Q: What does r²SCAN on HSE06 geometries give for substitutional Zn on the Al site adjacent to substitutional Zn on the Al site in wurtzite aluminum nitride (charge +1, spin 3/2, about Cs symmetry, nucleus: Al with 4 N at 1.87 to 1.91 Å, 1.91 Å from the atom with the most spin, mean of 2 alike, the lower in isotropic coupling's size of 2 such) (remark: the isotropic part lacks core polarization)?
A: The ²⁷Al isotropic hyperfine coupling constant is -6.96 MHz and the b(²⁷Al) = (A∥ − A_iso)/2 is 0.30 MHz.

Q: What does HSE06 give for substitutional Ta on the Al site in sapphire (alumina) (charge 0, spin 1, about C3 symmetry, nucleus: Al with 6 O at 1.81 to 1.99 Å, 3.25 Å from the atom with the most spin, mean of 3 alike) (remark: the isotropic part lacks core polarization)?
A: The ²⁷Al isotropic hyperfine coupling constant is 9.07 MHz and the b(²⁷Al) = (A∥ − A_iso)/2 is 0.65 MHz.